Simulation summary

The sulfur-zirconium pair (S_O–Zr_Si) in alpha-quartz SiO₂ (#154) (M_tot = 0 μ_B at q = +2, M_tot = 1 μ_B at q = +1, metastable state at q = +1) was studied in DD-r2SCAN (remark: it has rearranged away from the named sites), where its ΔQ (+2/+1) equals 12.62 amu^½ Å and its largest atomic displacement between the +2 and +1 charge states equals 1.11 Å.
Within DFT-HSE06, the calcium-manganese pair (Ca_Ga–Mn_Ga) in wurtzite GaN (μ_tot(q = +1) = 2 μB, μ_tot(q = 0) = 3 μB) is found to have a ΔQ (+1/0) of 1.39 amu^½ Å and a largest atomic displacement between the +1 and 0 charge states of 0.13 Å.
A carbon-for-oxygen substitution in ferroelectric orthorhombic HfO₂ (at the O site with 3 Hf neighbors (average distance 2.10 Å), spin moment 1 μB in the +1 charge state and 0 μB in the 0 charge state, with the +1 charge state in a metastable structure) was studied in HISS, where its ΔQ (+1/0) equals 3.04 amu^½ Å and its largest atomic displacement between the +1 and 0 charge states equals 0.14 Å.
C on N's site next to a vacancy of Al in wurtzite AlN (P63mc) (net spin 1 μB at charge -1 and 0 μB at charge -2) was studied in HISS (remark: one charge is never the lowest (negative U)), where its ΔQ (-1/-2) equals 1.21 amu^½ Å and its largest atomic displacement between the -1 and -2 charge states equals 0.14 Å.
Ga on Hf's site next to a vacancy of O in HfZrO4 (Pc) (on the O site with 2 Hf + 1 Zr neighbours at a mean 2.11 Å, net spin 1 μB at charge +2 and 0 μB at charge +1) was studied in HISS, where its ΔQ (+2/+1) equals 3.62 amu^½ Å and its largest atomic displacement between the +2 and +1 charge states equals 0.30 Å.
Within DFT-r2SCAN, a titanium-site vacancy in tetragonal SrTiO₃ (#140) (M_tot = 1 μ_B at q = -1, M_tot = 0 μ_B at q = -2, metastable state at q = -2) (remark: one charge is never the lowest (negative U); depends on the cell's size; may include a distortion of the host itself) is found to have a ΔQ (-1/-2) of 3.32 amu^½ Å and a largest atomic displacement between the -1 and -2 charge states of 0.31 Å.
The carbon-vacancy pair (C_Si–V_Ge) in zinc-blende SiGe (ordered alloy, total magnetic moment 1 μB for q = -1 and 0 μB for q = -2) was studied in DFT-r2SCAN (remark: the same atoms are lower as another defect), where its ΔQ (-1/-2) equals 1.47 amu^½ Å and its largest atomic displacement between the -1 and -2 charge states equals 0.20 Å.
Within DFT-HSE06, interstitial O near the interface of Al2O3 on As-terminated In0.5Ga0.5As(001) (3.1 Å into the In0.5Ga0.5As from interface 1, the upper As-terminated (001) face of In0.5Ga0.5As against Al2O3, bonded to 1 As + 1 Ga at charge 0, bonded to 1 Al + 1 Ga at charge -2) (remark: one site in one model; one charge is only metastable; its depth differs with its charge; this method missed its lab check; includes rebonding) is found to have a ΔQ (0/-2) of 20.6 amu^½ Å.
interstitial Si near the interface of HfO2/SiO2 on Si(001) (2.5 Å into the amorphous HfO2 from interface 2, the first interface of SiO2 with HfO2, bonded to 1 Hf + 3 O at charge +2, bonded to 1 Hf + 3 O at charge 0) was studied in DFT-HSE06 (remark: one site in one model; one charge is only metastable; the glass itself may hold the carrier; includes a wider rearrangement of the stack; not converged with the cell's size; this method missed its lab check; includes rebonding), where its ΔQ (+2/+1) equals 16.2 amu^½ Å.
An aluminum-for-germanium substitution in α-quartz GeO₂ (#152) (M_tot = 2 μ_B at q = +1, M_tot = 1 μ_B at q = 0, metastable state at q = 0) was studied in DD-r2SCAN, where its ΔQ (+1/0) equals 2.85 amu^½ Å and its largest atomic displacement between the +1 and 0 charge states equals 0.20 Å.
Within HISS, the bismuth-silicon pair (Bi_Si–Siᵢ) in diamond cubic Si (#227) (μ_tot(q = +3) = 0 μB, μ_tot(q = +2) = 1 μB) (remark: one charge is never the lowest (negative U); the pair isn't bound at some charges) is found to have a ΔQ (+3/+2) of 2.98 amu^½ Å and a largest atomic displacement between the +3 and +2 charge states of 0.49 Å.
A calcium-for-lanthanum substitution in rhombohedral LaAlO₃ (#167) (μ_tot(q = 0) = 1 μB, μ_tot(q = -1) = 0 μB) was studied in DD-r2SCAN, where its ΔQ (0/-1) equals 2.97 amu^½ Å and its largest atomic displacement between the 0 and -1 charge states equals 0.21 Å.
Within HISS, an iron-for-zirconium substitution in monoclinic ZrO₂ (#14) (μ_tot(q = +1) = 5 μB, μ_tot(q = 0) = 4 μB) (remark: the spin is unsure) is found to have a ΔQ (+1/0) of 3.04 amu^½ Å and a largest atomic displacement between the +1 and 0 charge states of 0.25 Å.
Lithium at a substitutional site in C (#227) (μ_tot(q = -1) = 2 μB, μ_tot(q = -2) = 1 μB) was studied in DFT-r2SCAN, where its ΔQ (-1/-2) equals 0.54 amu^½ Å and its largest atomic displacement between the -1 and -2 charge states equals 0.14 Å.
The boron-vacancy pair (B_C–V_C) in 4H-SiC (kk configuration on C sites, total magnetic moment 1 μ_B for q = 0 and 0 μ_B for q = -1) was studied in DFT-r2SCAN, where its ΔQ (0/-1) equals 1.85 amu^½ Å and its largest atomic displacement between the 0 and -1 charge states equals 0.16 Å.
The hafnium-vacancy pair (Hf_In–V_Ga) in InGaZnO₄ (#10) (cations ordered, In site, first shell of 6 O with mean distance 2.19 Å, m_tot = 1 μB at q = +1 and 2 μB at q = 0, metastable (not lowest-energy) state at q = +1) was studied in HISS (remark: may be a broken-symmetry spin state; one charge is never the lowest (negative U)), where its ΔQ (+1/0) equals 3.27 amu^½ Å and its largest atomic displacement between the +1 and 0 charge states equals 0.15 Å.